Calculated properties

At the DFT-HSE06 level, ordered AlAs0.25P0.75 [Pmm2] shows a density of 2.714 g/cm³, a mean distance to the nearest neighbour of 2.381 Å, a lattice constant a of 3.909 Å, a lattice constant b of 7.819 Å, a lattice constant c of 5.521 Å and a mean distance from the P site to its 4 nearest neighbours of 2.378 Å.
According to rVV10, Sn2Sb2STe4 [P-3m1] has a shear modulus (Hill average) of 22.67 GPa, a Young's modulus (Hill average) of 56.79 GPa, an elastic constant C11 of 74.28 GPa, an elastic constant C12 of 21.59 GPa, an elastic constant C13 of 26.72 GPa and an elastic constant C33 of 49.63 GPa.
According to r2SCAN+rVV10, lutetium niobate (LuNbO4) [C2/m] has a volume of 14.7 Å³ per atom.
According to DFT-r2SCAN, Cs5CuO2Te [P4/mmm] (at 1.5 GPa) has a computed smallest direct gap of 1.000 eV.
At the DFT-r2SCAN level, InAlS2 [I4/mcm] shows an elastic constant C33 of 132.7 GPa, an elastic constant C44 of 27.99 GPa, a Poisson's ratio (Hill average) of 0.222, a longitudinal speed of sound in a polycrystal of 4.576 km/s, a transverse speed of sound in a polycrystal of 2.736 km/s and an elastic Debye temperature of 318.0 K.
At the SevenNet-l3i5 (machine-learned potential) level, Zr2Fe2Al [Immm] (remark: without LO-TO splitting) shows a top optical phonon of 299 cm⁻¹.
According to DFT-r2SCAN, ε-titanium monoxide (-1.6% biaxial strain in the (10-10) plane) (remark: without LO-TO splitting) has a top optical phonon of 602 cm⁻¹.
At the r2SCAN+D3(BJ)-ATM+SOC level, Au3Zn [Cmmm] (on the lattice of Au3Ag) shows a density of states within about 0.2 eV of the Fermi level of 0.271 states/eV per atom.
At the r2SCAN+D3(BJ) level, Ag3AlGa2S6 [P31m] shows a hole mass (harmonic mean over directions) of 0.616 m_e.
At the revTPSS level, titanium monoboride (TiB) [Cmcm] (remark: doubtful: it includes the strain energy of another functional's geometry) shows an energy of formation of -0.92 eV per atom. In the lab, TiB (Pnma) shows a formation enthalpy of -160.25 kJ/mol (298 K).
At the DFT-r2SCAN level, Nb3VAu4Al4 [C2/m] shows a volume of 16.5 Å³ per atom.
At the DFT-HSE06 level, Hf2CN4 [P-3m1] shows an energy of formation of -1.26 eV per atom.
According to DFT-PBEsol, MgBi2S6 [C2/m] has a volume of 24.0 Å³ per atom.
According to DFT-r2SCAN, Mg2CdZnO4 [P-4m2] has a lattice constant a of 3.307 Å, a lattice constant c of 9.372 Å, a density of 4.705 g/cm³ and a mean distance to the nearest neighbour of 2.002 Å.
At the r2SCAN+SOC level, V2Ag [Fmmm] (remark: without LO-TO splitting) shows a top optical phonon of 306 cm⁻¹.
At the DFT-r2SCAN level, KNa2POS3 [Cm] (at 0.5 GPa) (remark: without LO-TO splitting) shows a top optical phonon of 1026 cm⁻¹.